First-principles data

Pt₂Cu₂Al (R3̄m) was studied in rev-vdW-DF2, where its density of states within about 0.4 eV of the Fermi level equals 0.597 states/eV per atom.